DFT results

polar Pca2₁ phase of ZrO₂ with 6.25 cat.% Ba and 12.5 cat.% Nb, stress-free, Zr₂₆Nb₄Ba₂O₆₄ SQS supercell, one configuration; r2SCAN+rVV10; mean Born effective charge of Nb 6.25 e; mean Born effective charge of Zr 5.43 e; mean Born effective charge of Ba 2.88 e; mean Born effective charge of O -2.69 e
polar orthorhombic (Pca21) Hf0.5Zr0.5O2 with Ba on 6.25% of the cation sites and Nb on 12.5% of the cation sites, stress-free, one quasi-random Hf13Zr13Nb4Ba2O64 cell; r2SCAN+rVV10; mean Born effective charge of Nb 6.18 e; mean Born effective charge of Hf 5.33 e; mean Born effective charge of Zr 5.37 e; mean Born effective charge of Ba 2.89 e; mean Born effective charge of O -2.65 e